{"formula": "V2PdAsS4", "sg": "P-3m1", "xc": "LDA", "remark": "doubtful: it includes the strain energy of another functional's geometry", "formation energy per atom [eV/atom]": -0.83}
{"formula": "Sn3CdZnO8", "sg": "No. 8", "xc": "r2SCAN+D3(BJ)", "static dielectric constant κ": 10.5}
{"formula": "4H-SnS2", "xc": "optB88-vdW", "volume per atom [Å³/atom]": 23.6}
{"formula": "Li6S2Se", "sg": "I4/mmm", "case": "-1.5% biaxial strain in the (001) plane", "xc": "GGA-PBEsol", "computed lowest direct band-gap energy E_dir [eV]": 3.293}